DFT results

At the PBEsol on HSE06 geometries level, Al on Si's site next to Ti on Si's site in β-Si3N4 [P63/m] (charge 0, spin 1/2, about C1 symmetry, nucleus: Si with 4 N at 1.72 to 1.77 Å, 1.77 Å from the atom with the most spin, the lower in isotropic coupling's size of 2 such) shows a net unpaired spin inside the atomic Voronoi polyhedron of 0.003 electrons.
At the harmonic transition-state theory on rev-vdW-DF2 level, the reaction AlCl3* → AlCl2* + Cl* on Al-terminated Al3Ta(110) precovered with 8.6 Cl per nm² (1.4 nm² cell) (remark: this method missed its lab check on clean surfaces' barriers; the layer has a lower arrangement that the search missed; the barrier may be far too high, as the path may not begin at the reactant's lowest pose; the surface itself rearranges; may include a further rebuilding of the surface; no saddle, and the path may rise further; may be too fast, as any rise to the separated fragments isn't counted) shows a log10 of the unblocked reaction probability per gas-surface encounter at 300 °C (no blocking by the layer) of -15.6.
According to r²SCAN+rVV10, a surface Si atom (bonded to 4 Ni and Si, and to C of the adsorbate; 0.1 Å above the adsorbate-free surface's top heavy atom) beside intact adsorbed CF3 on bare NiSi(010), in the setting Pnma, whose b is the shortest axis (coverage 0.89 per nm²) (remark: the thin slab distorts; the surface is metastable, as it has a lower form; at best metastable, as a reacted form is lower) has a min. Si-Ni bond distance of 2.27 Å, a longest Si-Ni bond distance of 2.42 Å, a Si-Si bond distance of 2.47 Å and a Si–C bond length to the adsorbate of 1.96 Å.
According to r²SCAN, an O atom (bonded to 2 In and 1 Ga; 3.94 Å from the defect) at interstitial H (charge +1; as a hydroxyl; nearest metals Ga at 2.2 Å, Zn at 2.4 Å, Ga at 2.7 Å, In at 2.8 Å and In at 2.9 Å) in amorphous In-Ga-Zn-O (In:Ga:Zn = 1:4:1) (remark: not checked against measurements; a learned potential made the glass; without the cell's charged background, about 0.2 eV higher per unit of positive charge; with the core hole its sign may differ) has an initial-state O 1s binding energy relative to the average for oxygen in the defect-free film of 0.25 eV and an initial-state ΔBE(O 1s) vs. the same atom without the defect of 0.13 eV.
According to LAK on r²SCAN geometries, a Zn atom (bonded to 4 O; 3.43 Å from the defect) at interstitial H (charge -1; as a hydroxyl; nearest metals Zn at 2.5 Å, Zn at 2.7 Å, In at 2.8 Å, Zn at 2.8 Å and In at 3.1 Å) in amorphous oxide of In and Zn in the atomic ratio 1:2 (remark: such values missed their lab check; a learned potential made the glass; it may ionize in a larger cell; metals trap two of the electrons, and in HSE06 such forms are almost never as stable as charge +1; includes a lasting rearrangement of the glass) has an electric quadrupole interaction constant C_Q(⁶⁷Zn) of 21.8 MHz.
According to PBE0-D3(BJ)/SMD//B3LYP-D4 with no outer waters, the aqueous-phase conversion of [Fe(H2O)6]³⁺ to [Fe(C7H4O3)(H2O)4]⁺ by uptake of C7H4O3²⁻ and loss of 2 H2O (ligand, in any protonation state: salicylate) (remark: the same calculation in ωB97M-V/SMD missed its lab check; the method's mean absolute error on like measurements is 10.0 log units) has a lg K for complex formation at 25 °C of 40.5.
According to r²SCAN-D4/SMD//B3LYP-D4, the aqueous oxidation of the Si-C bond of Si(OH)F2-CH2SiH3 (a cluster model of SiC or SiCO) by H2O2 with F⁻ (3 further explicit waters, etchant at 1 mol/L, its parts already together, multistep oxidation) (remark: this method missed its lab check; the change with temperature is unreliable) has a per-bond log10 TST rate (rate in s⁻¹) for 1 M preassociated etchant at T = 80 °C of -0.1.
According to PBE0-D3(BJ)/SMD//B3LYP-D4, the reaction of the silicon oxynitride model cluster SiF3-OSi(NH2)3 with H3PO4 in water to break the Si–O bond (3 added explicit waters, c(etchant) = 1 mol/L, along the associative path) (remark: this method missed its lab check; the change with temperature is unreliable) has a log10(k_Eyring/s⁻¹) per bond at 80 °C with 1 mol/L etchant of 8.8 and a log10(k_Eyring/s⁻¹) per bond at 160 °C with 1 mol/L etchant of 9.6.
According to r²SCAN, a V_Al-Mg_Al pair in wurtzite aluminium nitride [P6_3mc] (net spin moment: 2 μB for charge 0, 3 μB for charge -1) (remark: the spin is unsure; may be a broken-symmetry spin state; such values missed their lab check) has a Franck–Condon shift dFC in charge state 0, from the geometry of charge state -1 of 0.40 eV, a Huang–Rhys S of the final charge state 0 after a vertical transition at the geometry of charge state -1 of 5.7, an effective harmonic phonon energy of the q = 0 potential energy curve in the 0/-1 configuration coordinate diagram of 51 meV, a Franck–Condon shift dFC in charge state -1, from the geometry of charge state 0 of 0.41 eV, a Huang–Rhys S of the final charge state -1 after a vertical transition at the geometry of charge state 0 of 5.8 and an effective harmonic phonon energy of the q = -1 potential energy curve in the 0/-1 configuration coordinate diagram of 52 meV.
At the HISS level, Sn on Al's site in α-Al2O3 [R-3c] (net spin 0 μB at charge +1 and 1 μB at charge 0) (remark: one charge is never the lowest (negative U); such values missed their lab check) shows a Franck–Condon shift dFC in charge state +1, from the geometry of charge state 0 of 1.97 eV, a Huang–Rhys S of the final charge state +1 after a vertical transition at the geometry of charge state 0 of 38, an effective harmonic phonon energy of the q = +1 potential energy curve in the +1/0 configuration coordinate diagram of 46 meV, a Franck–Condon shift dFC in charge state 0, from the geometry of charge state +1 of 2.01 eV, a Huang–Rhys S of the final charge state 0 after a vertical transition at the geometry of charge state +1 of 39 and an effective harmonic phonon energy of the q = 0 potential energy curve in the +1/0 configuration coordinate diagram of 46 meV.
At the HSE06+D3(BJ)//r²SCAN+rVV10 level, a single Ru atom adsorbed on the bare (-111) surface of monoclinic HfO2 (remark: the same calculation in r2SCAN+rVV10 missed its lab check on metal adatoms; the adatom is metastable, as it's lower once it enters or rearranges the surface; D3's coefficients switch near this geometry) shows an adatom adsorption energy E_ads (gas-phase atom as zero, negative if bound) of -2.640 eV.
At the HSE level, the W_i defect in 2H-molybdenum(IV) telluride (remark: a lower state may be missing; spin-orbit coupling matters here, and is left out; less sure for a partly filled d or f shell; this method missed its lab check) shows a donor level (1+/0) above Ev of 0.16 eV and a donor level (1+/0) below Ec of 1.05 eV.